Computed values

With r2SCAN+rVV10, we obtain for the etch step *AlCl + HCl(g) → *AlCl-Cl + H (on 1 Cl) (HCl splitting its H-Cl bond) on chlorinated α-Al₂O₃(0001) (terminal Cl: 5.1 nm⁻², bridging OH: 5.1 nm⁻²) (1.37 nm² slab model) an E_HOMO − E_vac of the slab before reaction of -8.77 eV, a position of the slab's lowest empty level prior to reaction, with the vacuum level set to zero of -2.81 eV and a change in the slab's outward dipole per simulation cell on going from the unreacted surface to the saddle point of 0.25 e Å. With r2SCAN molecular dynamics, we obtain for one impact of a neutral 25 eV Ar atom on rearranged form of amorphous SiO2 with F (incident along the normal, on a line that passes 0.56 Å from F 1.4 Å below the top and 0.92 Å from Si 2.3 Å below the top, slab at 0 K, depths below the host's highest atom, negative above it) (remark: one trajectory, not a mean; a learned potential made the glass) a distance between the projectile and the closest atom at time 67.3 fs of 2.56 Å, a distance between the projectile and the closest atom at time 164.5 fs of 3.11 Å, a distance between the projectile and the closest atom at time 271 fs of 3.06 Å, a distance between the projectile and the closest atom at time 379.7 fs of 3.31 Å and a distance between the projectile and the closest atom at time 487.6 fs of 3.46 Å.